Calculated properties

[HSE06] alpha-GaHO2, (0 1 0)-oriented surface, 4.5 Å thick layer: computed energy band gap = 4.65 eV [lab value: GaHO2 (α, orthorhombic, Pnma): optical gap = 5.27 eV (direct allowed, sol-gel film on quartz annealed at 300 C, UV-VIS absorption)]
[HSE06] 2H-BaNiO3, Ga atom occupying a Ni lattice site (Ga(Ni)), sublattice concentration 1/6 (remark: doubtful: a missing or small moment may come from starting with too little spin, or none): computed largest spacing between adjacent energy levels near the Fermi level = 3.163 eV
[SG4] Al2C4Ti3W3 (space group P3m1, trigonal), neutral W vacancy defect (Vac(W)) (site 2 of 3), 48-atom supercell, elemental reference states (remark: doubtful: it includes the strain energy of another functional's geometry): E_form = 0.89 eV
[HSE06] Cu3O4Sr (space group Pm-3n, cubic), neutral F at an interstitial site (F(i)), 32-atom supercell, elemental reference states (remark: doubtful: it includes the strain energy of another functional's geometry): E_form = 0.02 eV
[PBEsol] Al4CaPt (space group P2_1/m, monoclinic), Zn atom occupying an Al lattice site (Zn(Al)) (4-fold site), sublattice concentration 1/16: N(E) within ~0.4 eV of EF = 0.330 states/eV per atom
[r2SCAN+D3(BJ)] NbPtSeSn2Te7 (space group Pm, monoclinic): N(E) within ~0.4 eV of EF = 0.442 states/eV per atom
[PBEsol+D3] GaIn3Se4 (space group R3m, rhombohedral), neutral Se vacancy defect (Vac(Se)) (site 3 of 4), 32-atom supercell, elemental reference states (remark: doubtful: it includes the strain energy of another functional's geometry): E_form = 2.82 eV
[MS2] InAsP2Se6 (space group P21) (remark: doubtful: it includes the strain energy of another functional's geometry): heat of formation = -0.10 eV atom⁻¹